{"compound": "α-cristobalite SiO2(101) with 4.9 single silanols per nm²", "system": "reaction O-Y(MeCp)2* + H2O → O-Y(MeCp)(OH)* + MeCpH (co-reactant's ligand exchange; following O-H* + Y(MeCp)3 → O-Y(MeCp)2* + MeCpH; the grafted Y is bonded to one O and one OH of the surface), 1.63 nm² cell", "method": "transition-state theory on HSE06-D3(BJ)//r²SCAN+rVV10", "remark": "r2SCAN+rVV10 missed its lab check on barriers; the products lie above the transition state", "log10 k for the surface reaction of the adsorbed reactant (k in s⁻¹, 400 °C)": 6.0}
{"compound": "Ta(110) with 7.3×10¹⁴ F/cm² on its terrace", "system": "etch step *TaF3 + *F → TaF4(g) (the Ta is an adatom, and takes F from the terrace), surface area of 1.23 nm² per cell", "method": "transition-state theory on r²SCAN+rVV10", "remark": "not checked against measurements; the products lie above the transition state", "log10(k [s⁻¹]) from the initial minimum at 25 °C": 5.6, "log10(k [s⁻¹]) from the initial minimum at 250 °C": 8.5, "log10(k [s⁻¹]) from the initial minimum at 600 °C": 10.0}
{"compound": "H-covered InN(0001) surface with (2×2) periodicity and N adatoms", "system": "reaction AlCl3(g) + H* → AlCl2* + HCl(g) (exchange with a surface group; the molecule's Cl atom bonds to the surface group's H atom, and the rest of the molecule stays on the surface) at a surface N adatom, A = 1.30 nm² per surface cell", "method": "transition-state theory on rev-vdW-DF2//r²SCAN+rVV10", "remark": "not checked against measurements; a lower path may exist; the products lie above the transition state; the saddle may be that of another motion", "log10 k (s⁻¹) for barrier crossing from the adsorbed state, 400 °C": -7.1, "log10 k (s⁻¹) for barrier crossing from the adsorbed state, 550 °C": -3.2, "log10 k (s⁻¹) for barrier crossing from the adsorbed state, 700 °C": -0.6}
{"compound": "amorphous Si3N4 with surface concentrations [F] = 4.3 nm⁻² and [NH] = 4.3 nm⁻²", "system": "etch step (*N)2(*NH)SiF + HF(g) + NH3(g) → (*N)(*NH)SiF2 + *NH + NH3(g) (HF breaking the Si-N back bond (to *N), with NH3 as the proton's relay), Si site, starting coordination 1 F (1.59 Å) + 3 N (1.69, 1.80, 1.84 Å), rupture of the 1.84 Å bond, lateral cell area 1.16 nm²", "method": "transition-state theory on HSE06-D3(BJ)//r²SCAN+rVV10", "remark": "r2SCAN+rVV10 missed its lab check on barriers; its edge-sharing tetrahedra may be unusually reactive; one patch of a glass that a learned potential made; one site of one small amorphous model; the surface is metastable, as it has a lower form", "log₁₀ of the surface reaction rate constant k (s⁻¹) from the adsorbed state at 25 °C": 4.5, "log₁₀ of the surface reaction rate constant k (s⁻¹) from the adsorbed state at 250 °C": 7.9, "log₁₀ of the surface reaction rate constant k (s⁻¹) from the adsorbed state at 600 °C": 9.7}
{"compound": "otherwise clean Si(001)-2×1 with a top layer of Ge", "system": "reaction SbH* → Sb* + H* (decomposition of an adsorbed fragment; the group's H moves to a surface Ge atom that is two bonds from its site) bridging the two atoms of one dimer (Ge and Ge), in-plane supercell area of 2.36 nm²", "method": "transition-state theory on rev-vdW-DF2//r²SCAN+rVV10", "remark": "r2SCAN+rVV10 missed its lab check on barriers; a spin crossing wasn't calculated; the path was followed in a higher electronic state", "log₁₀[k(400 °C)/s⁻¹] for the barrier-crossing step": 7.8, "log₁₀[k(600 °C)/s⁻¹] for the barrier-crossing step": 9.0, "log₁₀[k(800 °C)/s⁻¹] for the barrier-crossing step": 9.7, "log₁₀[k(1000 °C)/s⁻¹] for the barrier-crossing step": 10.2}
{"compound": "clean InAs(001) β2(2×4)", "system": "reaction H2O(g) → OH* + H* (dissociative adsorption) at the two atoms of one dimer (bare As and bare As), upper dimer, 2.96 nm² supercell", "method": "transition-state theory on rev-vdW-DF2//r²SCAN+rVV10", "remark": "r2SCAN+rVV10 missed its lab check on barriers; a higher saddle may lie on the way; the adsorbed state is at another site", "log10 k (s⁻¹) for barrier crossing from the adsorbed state, 400 °C": -3.2, "log10 k (s⁻¹) for barrier crossing from the adsorbed state, 550 °C": -0.2, "log10 k (s⁻¹) for barrier crossing from the adsorbed state, 700 °C": 1.9}
{"compound": "uncovered monoclinic HfO2(-111)", "system": "reaction SiCl3* → SiCl2* + Cl* (further dissociation; following Si2Cl6 → SiCl3* + SiCl3*; the grafted Si is bonded to one O of the surface; SiCl3 = trichlorosilyl), A = 1.31 nm² per surface cell", "method": "transition-state theory on r²SCAN+rVV10", "remark": "not checked against measurements", "lg(k/s⁻¹) at 100 °C": 1.3, "lg(k/s⁻¹) at 200 °C": 3.5, "lg(k/s⁻¹) at 300 °C": 5.0, "lg(k/s⁻¹) at 400 °C": 6.0}
{"compound": "otherwise clean AlAs(110) surface", "system": "reaction PHC(CH3)3* → PH* + H* + CH2C(CH3)2(g) (β-hydride elimination; the group's β H atom goes to a surface As atom that is bonded to its site) at two bonded surface atoms (Al-PHC(CH3)3 and As-H), A = 1.36 nm² per surface cell", "method": "transition-state theory on r²SCAN+rVV10", "remark": "not checked against measurements; a lower path may exist", "lg(k/s⁻¹) at 400 °C": -7.9, "lg(k/s⁻¹) at 550 °C": -3.9, "lg(k/s⁻¹) at 700 °C": -1.1}
{"compound": "otherwise uncovered germanium (001) surface with 2×1 periodicity", "system": "reaction C3H7* → H* + C3H6(g) (β-hydride elimination; the group's β H atom goes to a surface Ge atom that is two bonds from its site) at the two atoms of one dimer (Ge-C3H7 and Ge-H), A = 2.56 nm² per surface cell", "method": "transition-state theory on rev-vdW-DF2//r²SCAN+rVV10", "remark": "not checked against measurements; the products lie above the transition state", "lg(k/s⁻¹) at 300 °C": 0.8, "lg(k/s⁻¹) at 400 °C": 2.6, "lg(k/s⁻¹) at 500 °C": 3.9}
{"compound": "unpassivated Ti(0001) surface", "system": "reaction ZnEt2 → ZnEt* + Et* (dissociative adsorption), A = 1.19 nm² per surface cell", "method": "transition-state theory on RPBE//r²SCAN+rVV10", "remark": "r2SCAN+rVV10 missed its lab check on barriers; its electronic state is in doubt; may bind too weakly, as it quenches the slab's magnetism in r2SCAN+rVV10; r2SCAN+rVV10's magnetism here may be an artefact", "log10 k (s⁻¹) for barrier crossing from the adsorbed state, 100 °C": 5.4, "log10 k (s⁻¹) for barrier crossing from the adsorbed state, 200 °C": 7.2, "log10 k (s⁻¹) for barrier crossing from the adsorbed state, 300 °C": 8.4, "log10 k (s⁻¹) for barrier crossing from the adsorbed state, 400 °C": 9.3}
{"compound": "bare a-Al2O3 slab", "system": "ligand transfer O* + COCl2 → O-COCl* + Cl*, which hands Cl to a top Al atom (originally bonded to 3 O), surface area of 1.11 nm² per cell", "method": "transition-state theory on rev-vdW-DF2//r²SCAN+rVV10", "remark": "not checked against measurements; a higher saddle may lie on the way; one patch of a glass that a learned potential made; the ligand ends on another atom; the saddle covers only a later part of the step", "log10 k (k in s⁻¹) at 150 °C, starting from the adsorbed state": 6.5, "log10 k (k in s⁻¹) at 250 °C, starting from the adsorbed state": 7.7, "log10 k (k in s⁻¹) at 350 °C, starting from the adsorbed state": 8.6}
{"compound": "otherwise clean GaAs(110) surface", "system": "reaction CH3* → CH2* + H* (decomposition of an adsorbed fragment; the group's H moves to a surface Ga atom that is two bonds from its site, and its C atom bonds to a surface As atom that is bonded to its site) at two bonded surface atoms (Ga-CH3 and As-H), A = 1.35 nm² per surface cell", "method": "transition-state theory on HSE06-D3(BJ)//r²SCAN+rVV10", "remark": "r2SCAN+rVV10 missed its lab check on barriers", "lg(k/s⁻¹) at 400 °C": -11.5, "lg(k/s⁻¹) at 550 °C": -7.0, "lg(k/s⁻¹) at 700 °C": -3.9}
{"compound": "otherwise H-terminated 3C-SiC(001)-(2×1) surface", "system": "reaction SiH3* + H* → SiH2* + H2(g) (elimination from an adsorbed fragment; the group's H leaves with the other site's H) at the two atoms of one dimer (Si-SiH3 and Si-H), A = 1.52 nm² per surface cell", "method": "transition-state theory on RPBE//r²SCAN+rVV10", "remark": "not checked against measurements", "lg(k/s⁻¹) at 1100 °C": 3.6, "lg(k/s⁻¹) at 1350 °C": 5.1, "lg(k/s⁻¹) at 1600 °C": 6.2}
{"compound": "clean Si(001)-2×1, strained by +3.0% in its plane", "system": "reaction Bi (second layer) + Si (top layer) → Bi (top layer) + Si (second layer) (direct exchange between the top two layers; the two bonded atoms swap places directly, with no adatom or vacancy to help), 2.51 nm² cell", "method": "transition-state theory on HSE06-D3(BJ)//r²SCAN+rVV10", "remark": "not checked against measurements; a bare dimer is flat rather than buckled in some state; its electronic state is in doubt; on this stretched face a flat dimer may be lower", "log₁₀ of the first-order rate constant for crossing the barrier from an intermediate, in s⁻¹, at 400 °C": 7.3, "log₁₀ of the first-order rate constant for crossing the barrier from an intermediate, in s⁻¹, at 600 °C": 8.6, "log₁₀ of the first-order rate constant for crossing the barrier from an intermediate, in s⁻¹, at 800 °C": 9.5, "log₁₀ of the first-order rate constant for crossing the barrier from an intermediate, in s⁻¹, at 1000 °C": 10.0}
{"compound": "hydroxylated monoclinic ZrO2(-111), with 4.5 bridging OH per nm²", "system": "reaction O-H* + AlMe2Cl → O-AlMeCl* + CH4 (first ligand exchange), 1.33 nm² cell", "method": "transition-state theory on rev-vdW-DF2//r²SCAN+rVV10", "remark": "r2SCAN+rVV10 missed its lab check on barriers; a lower path may exist", "log10 k (s⁻¹) for barrier crossing from the adsorbed state, 100 °C": 3.7, "log10 k (s⁻¹) for barrier crossing from the adsorbed state, 200 °C": 5.5, "log10 k (s⁻¹) for barrier crossing from the adsorbed state, 300 °C": 6.7, "log10 k (s⁻¹) for barrier crossing from the adsorbed state, 400 °C": 7.5}
{"compound": "clean (100) surface of TiN", "system": "reaction H2S → SH* + H* (dissociative adsorption), A = 1.16 nm² per surface cell", "method": "transition-state theory on r²SCAN+rVV10", "remark": "this method missed its lab check on barriers; its electronic state is in doubt", "log10 k (s⁻¹) for barrier crossing from the adsorbed state, 100 °C": 10.9, "log10 k (s⁻¹) for barrier crossing from the adsorbed state, 200 °C": 11.0, "log10 k (s⁻¹) for barrier crossing from the adsorbed state, 300 °C": 11.2, "log10 k (s⁻¹) for barrier crossing from the adsorbed state, 400 °C": 11.3}